Crystal; System; Theory; Remark; Lower limit for the imaginary reaction-coordinate frequency of the activated complex [cm-1]
(111)-oriented silicon in which every top surface atom carries one H atom; etch step (*Si)GeH2F → *SiF + GeH2(g) (GeH2 leaving), 1.15 nm² surface cell; r2SCAN+rVV10; "the saddle covers only part of the step; so low a frequency is only rough"; 114
a-SiO₂ (4.1 OH/nm²); etch step (*O)3Si(OH) + H2O(g) + H2O(g) → (*O)2Si(OH)2 + *OH + H2O(g) (H2O breaking the Si-O back bond, with a second H2O as the proton's relay), Si site with initial Si-O bond lengths of 1.60, 1.63, 1.64 and 1.64 Å, cleavage of the 1.64 Å bond, 1.45 nm² surface cell; r2SCAN+rVV10; "one patch of a glass that a learned potential made; one site of one small amorphous model; the surface is metastable, as it has a lower form"; 424